Computed values

PBE gives Hf6CoBi2 intermetallic (P-62m) ((0001) in-plane biaxial strain of +3%, no out-of-plane cell relaxation) an average DOS within approximately ±0.2 eV of the Fermi level of 0.682 states/eV per atom, an energy relative to the unstrained structure of 30.19 meV per atom and an average of the two in-plane principal stresses (tension taken as positive) of 6.971 GPa.
PBE predicts that the hafnium aluminum carbide HfAlC2 (P4/mmm) has an average DOS within approximately ±0.2 eV of the Fermi level of 0.606 states/eV per atom, an average Fermi velocity of 4.289 10⁵ m/s, a G_Hill of 107.0 GPa, a polycrystalline Young's modulus (Hill) of 272.3 GPa, a single-crystal elastic constant C11 of 369.3 GPa and a single-crystal elastic constant C12 of 138.6 GPa.
PBEsol predicts that CuCo7 (P4/mmm) has an average DOS within approximately ±0.2 eV of the Fermi level of 1.157 states/eV per atom, a degree of spin polarisation around EF of -73.36 % and a largest local magnetic moment (spin contribution) of 1.663 μB.
LDA predicts that TiVGe4 (F222) (-2.4% biaxial strain in the (001) plane, other dimensions held) has an average DOS within approximately ±0.2 eV of the Fermi level of 0.356 states/eV per atom and an average of the two in-plane principal stresses (tension taken as positive) of -8.093 GPa.
revPBE gives C1 Si5 (P3m1) an average DOS within approximately ±0.2 eV of the Fermi level of 0.090 states/eV per atom.
r2SCAN gives As2 Ge1 Zn1 (R3m) (under +3.6% shear between [1-100] and [0001]) (remark: doubtful: the k-mesh, or the interpolation on it, may be too coarse) an average DOS within approximately ±0.2 eV of the Fermi level of 0.125 states/eV per atom.
RPBE predicts that hexagonal close-packed Li (under +1.8% shear between [11-20] and [1-100]) has an average DOS within approximately ±0.2 eV of the Fermi level of 0.488 states/eV per atom, an average Fermi velocity of 7.713 10⁵ m/s, an energy relative to the unstrained structure of 0.171 meV per atom and a shearing stress (τ) of 0.127 GPa.
r2SCAN gives Pt6GaAs (P4/mmm) an average DOS within approximately ±0.2 eV of the Fermi level of 0.648 states/eV per atom.
PBEsol predicts that LiAsSe2 (P4/mmm) (remark: doubtful) has an average DOS within approximately ±0.2 eV of the Fermi level of 0.158 states/eV per atom.
r²SCAN+rVV10 gives Co3 Ge1 Nb3 Si2 Sn1 (Pm) an average DOS within approximately ±0.2 eV of the Fermi level of 0.779 states/eV per atom.
PBE gives Bi3Pb intermetallic (Cm) an average DOS within approximately ±0.2 eV of the Fermi level of 0.656 states/eV per atom.
PBE+D3(BJ) gives ZrSnS2Se2 (P2/m) an average DOS within approximately ±0.2 eV of the Fermi level of 0.195 states/eV per atom.
PBEsol gives the titanium niobium nitride Ti3Nb2N5 (R-3m) (under +3.6% shear between [11-20] and [0001]) an average DOS within approximately ±0.2 eV of the Fermi level of 0.405 states/eV per atom.
rVV10 gives ordered Si2.5Ge0.5C2 (P3m1) an average DOS within approximately ±0.2 eV of the Fermi level of 0.180 states/eV per atom.
PBE gives MgCu2-type ScAl2 an average DOS within approximately ±0.2 eV of the Fermi level of 0.608 states/eV per atom, a G_Hill of 69.10 GPa, a polycrystalline Young's modulus (Hill) of 164.4 GPa, a single-crystal elastic constant C11 of 189.0 GPa, a single-crystal elastic constant C12 of 37.88 GPa and a single-crystal elastic constant C44 of 65.09 GPa.
PBEsol predicts that Rh3Cu3Al2 intermetallic (R-3m) (external pressure of 8 GPa) has an average DOS within approximately ±0.2 eV of the Fermi level of 0.706 states/eV per atom.